Simulation summary

tin oxalate (C2/c) (-1% biaxial strain in the (001) plane) was studied in rev-vdW-DF2, where its calculated minimum direct energy gap equals 2.485 eV.
Kr (P63/mmc) (at 4 GPa) was studied in LDA (VWN), where its calculated minimum direct energy gap equals 6.965 eV. When Kr (solid, Fm-3m) at ambient pressure is measured, the band gap is 11.61 eV.
Within DSH, C8O4Te2 (Pnnm) (+2% biaxial strain in the (001) plane) is found to have a calculated minimum direct energy gap of 2.840 eV.
KAlSiO4 (I-4) (-1.5% biaxial strain in the (001) plane) was studied in DFT-HSE06, where its calculated minimum direct energy gap equals 6.492 eV, its median ħω of optical transitions equals 15.36 eV, its E_strained − E_unstrained equals 2.523 meV per atom and its mean biaxial stress (tension positive) equals -1.562 GPa.
Ba2CdSb2 (Cmc21) was studied in HSE12s, where its calculated minimum direct energy gap equals 1.021 eV.
Within DFT-HSE06, Zn3STe2 (C222) (-0.75% biaxial strain in the (001) plane) is found to have a calculated minimum direct energy gap of 1.246 eV, an E_strained − E_unstrained of 1.018 meV per atom and a mean biaxial stress (tension positive) of -0.778 GPa.
C6H6N4O2 (P-1) was studied in HISS, where its calculated minimum direct energy gap equals 4.769 eV.
ZrSeTe (I212121) (-0.5% uniaxial strain along [010]) was studied in M06-2X, where its calculated minimum direct energy gap equals 4.169 eV and its median ħω of optical transitions equals 6.874 eV.